Simulation summary

Formula	Symmetry	Case	Functional	Volume [Å³ per atom]
Rh2ZnAl	Fm-3m, no. 225	-	PBEsol	13
Cd5HgTe6	P31m	-	SevenNet-l3i5 (machine-learned potential)	37
Zr4FeNi	I422, no. 97	-	HSE06	19
MoCo4	I4/m, no. 87	-	MACE-MPA-0 (machine-learned potential)	11
Ca3SnS4	P4/mmm, no. 123	at 6 GPa	PET-MAD-S 1.6 (machine-learned potential)	22
TiSnO4	I-4m2, no. 119	+1.5% equibiaxial strain in (001)	PBEsol	13
In7N3As3Sb	Imm2, no. 44	ε_[001] = -2.4%, uniaxial	PBEsol	23
CdHg2ZnS4	Cm, no. 8	ε_[100] = -1%, uniaxial	r2SCAN	24
Mg2HgSTe2	Imm2, no. 44	-	HSE06	30
TiSnS2Te2	P3m1	-	r2SCAN+D3(BJ)+SOC	26
Ti6ZnAl	Pm-3, no. 200	-	r2SCAN	16
Nb5Mo3	P4/mmm, no. 123	at 3 GPa	mBEEF	16